Simulation summary

- In₅BiSe₉ in Cm, #8: r2SCAN+D3(BJ) (remark: doubtful) orientationally averaged effective hole mass (harmonic average) 1.009 mₑ
- Sr4SeTe3 in Cmmm: GGA-PBEsol orientationally averaged effective hole mass (harmonic average) 0.365 mₑ
- BiPO4 in I41/a: r2SCAN meta-GGA orientationally averaged effective hole mass (harmonic average) 1.022 mₑ
- C₃₀H₁₈ in C2/c, #15, at 2 GPa: rVV10 orientationally averaged effective hole mass (harmonic average) 1.259 mₑ